Formula  Symmetry  Functional  Energy relative to the P3m1 phase [meV per atom]
HgPbSe₂  No. 164  r2SCAN  81.86
zinc-blende ZnS  -  r2SCAN  -0.79